Computed values

compound; space group; functional; result
MgCu2O3; Pmmn; DFT (PBE); "density 5.26 g/cm³; energy above competing phases 55 meV/atom; cohesive energy 4.21 eV/atom"
UV4P2; P42/mnm; r2SCAN meta-GGA; energy of formation -0.78 eV/atom
GaRuCoTi; F-43m; r2SCAN meta-GGA; "density 8.88 g/cm³; energy above competing phases -15 meV/atom; cohesive energy 5.24 eV/atom; states at Fermi level 0.06 per eV per atom"
SnNa4S4; P-42_1c; r²SCAN+rVV10; bulk modulus 29 GPa
Ga2SO4F4; I222; r²SCAN0; volume 10.7 Å³/atom
Sn4AuCs5; P2_1; HSE06 hybrid DFT; calculated band gap 0.99 eV
NbCoB2; Pnma; r2SCAN meta-GGA; bulk modulus 297 GPa
Pd3Cs2Se4; Fmmm; DFT (PBE); net moment 0.00 μB/atom